Simulation summary

| compound | space group | system | method | remark | WF [eV] |
|---|---|---|---|---|---|
| Ta3Mo | P21/m, no. 11 | (010) surface, t_film = 6.9 Å | PBEsol | - | 4.8 |
| LaZnAl | Imm2, no. 44 | (100) surface, t_film = 6.9 Å | HSE06 | - | 3.3 |
| Ta8Nb | I4/mmm | (110) surface, 7.0 Å film | HSE06 | - | 5.0 |
| Mn2Ag2AsS6 | C2/m, no. 12 | (110) surface, t_film = 5.1 Å | PBEsol | not the ground state | 5.3 |
| Mo3Ru2Ni | P-6m2, no. 187 | (11-20) surface, t_film = 8.2 Å | r²SCAN | - | 4.1 |
| TiTaWAl | P4mm, no. 99 | (110) surface, t_film = 9.2 Å | HSE06 | - | 4.9 |
| Ti3Ni3GeSi2 | P-62m, no. 189 | (10-10) surface, t_film = 15.8 Å | r²SCAN | - | 3.6 |
| Hf6CoPd2 | Amm2, no. 38 | (010) surface, t_film = 13.7 Å | BEEF-vdW | - | 4.3 |